When Janus monolayer SnGeS2 of SnS type with Ge–S in the top sublayer and Sn–S in the bottom sublayer (coherent P → −P switching at fixed lattice parameters, s the all-atom path length) is calculated with r2SCAN+rVV10 (remark: not checked against measurements), the energy relative to the start at s = 0.18 Å is 46.9 meV per 4-atom cell, the energy relative to the start at s = 0.38 Å is 172.5 meV per 4-atom cell, the energy relative to the start at s = 0.67 Å is 183.8 meV per 4-atom cell, the energy relative to the start at s = 0.82 Å is 196.8 meV per 4-atom cell, the energy relative to the start at s = 1.05 Å is 335.7 meV per 4-atom cell and the energy relative to the start at s = 1.27 Å is 424.4 meV per 4-atom cell.